First-principles data

We ran PBEsol ΔSCF on r²SCAN geometries on the vacancy-vacancy pair (VO–VZr) in ordered Hf0.5Zr0.5O2 (Pc, #7) (polar orthorhombic phase, Hf and Zr in alternate (001) planes, charge -2, on the O site with 2 Zr at 2.04 to 2.16 Å and 1 Hf at 2.13 Å, atom: Zr with 6 O at 2.00 to 2.26 Å, 2.4 Å from the defect) (remark: such values missed their lab check, which had only other elements) and found that its change in zirconium 3d binding energy from its perfect-crystal value is -0.21 eV.
When Cl on the O site (ClO) in baddeleyite (zirconium dioxide) (charge -1, on the O site with 3 Zr at 2.05 to 2.16 Å, atom: Zr with 6 O at 2.14 to 2.25 Å and 1 Cl at 2.44 Å, 2.4 Å from the defect) is calculated with r²SCAN ΔSCF (remark: such values missed their lab check, which had only other elements; less sure, as charge may have moved towards the hole), the change in zirconium 3d binding energy from its perfect-crystal value is -2.39 eV and the ΔE_B(Zr 3d) due to final-state effects (vs. the pristine host) is -1.43 eV.